Computed values

| crystal | case | theory | remark | shortest adsorbate–surface S–Co distance [Å] | largest Δd(S-C) on adsorption [Å] | largest Δd(C-O) on adsorption [Å] |
|---|---|---|---|---|---|---|
| COS adsorbed on bare Co(0001) | coverage 1.19 per nm², intact | r2SCAN+rVV10 | at best metastable, as a reacted form is lower in r2SCAN+rVV10 | 2.36 | 0.026 | -0.004 |